RPBE//r2SCAN+rVV10 gives the reaction F* + BF2* → BF3 (ligand's removal by a reducing agent's fragment; following BF3 → BF2* + F*; the grafted B is bonded to two Cu of the surface) on bare Cu(111) (0.88 nm² cell) (remark: not checked against measurements) a reaction energy (to the separated products) of -1.85 eV, a reaction energy (to the adsorbed products, before desorption) of -1.68 eV and a desorption energy of the gaseous product of -0.17 eV.